Simulation summary

Fm-3m CoSi2 (111)/Cmcm InVO4 (010) junction / r2SCAN+rVV10 (remark: this method failed a lab check: work of separation) / work of interfacial separation 1.78 J m⁻²
P6/mmm TaB2 (10-11)/I41/amd TbVO4 (110) junction / r2SCAN+rVV10 (remark: this method failed a lab check: work of separation) / work of interfacial separation 1.15 J m⁻²
P4/mmm TiAlN2(001) [rock salt (100)] on P4/nmm ThOTe(001) / r2SCAN+rVV10 (remark: this method failed a lab check: work of separation) / work of interfacial separation 1.06 J m⁻²
P63/mmc V2AlC (0001)/Pm-3m Ti3InN (111) junction / r2SCAN+rVV10 / work of interfacial separation 5.06 J m⁻² / minimum distance across the interface d_min 2.79 Å / work function difference (film minus the substrate) 0.22 eV
R-3c LaAlO3(0001) on P63/mmc WS2(0001) / r2SCAN+rVV10 / work of interfacial separation 0.36 J m⁻² / minimum distance across the interface d_min 2.93 Å / interfacial dipole -0.11 eV
I-4 Ti3Ge (101)/Pm-3m LaPd3 (111) junction / r2SCAN+rVV10 / work of interfacial separation 2.90 J m⁻² / minimum distance across the interface d_min 2.43 Å / work function difference (film minus the substrate) 0.05 eV
I4/mmm TiAl3(112) on Imma MgB7(011) / r2SCAN+rVV10 (remark: this method failed a lab check: work of separation) / work of interfacial separation 3.08 J m⁻²
I4/mcm Nb5Si3 (100)/I-42m Cu2ZnGeS4 (001) junction / r2SCAN+rVV10 (remark: this method failed a lab check: work of separation) / work of interfacial separation 2.85 J m⁻²
C2/c Li3TaO4 (001)/R-3m LaCuO2 (01-12) junction / r2SCAN+rVV10 / work of interfacial separation 1.15 J m⁻² / minimum distance across the interface d_min 1.97 Å / interfacial dipole 1.09 eV
C2/c VS4 (11-1)/P63/mmc BaAgSb (11-20) junction / r2SCAN+rVV10 / work of interfacial separation 0.67 J m⁻² / minimum distance across the interface d_min 2.42 Å / interfacial dipole 1.12 eV
Pm-3m YB6 (111)/I4/mcm CuAl2 (110) junction / r2SCAN+rVV10 / work of interfacial separation 1.94 J m⁻² / minimum distance across the interface d_min 2.16 Å / work function difference (film minus the substrate) -0.14 eV
P-62m TaN (10-10)/Cmce BaB2Se6 (001) junction / r2SCAN+rVV10 (remark: this method failed a lab check: work of separation) / work of interfacial separation 2.02 J m⁻²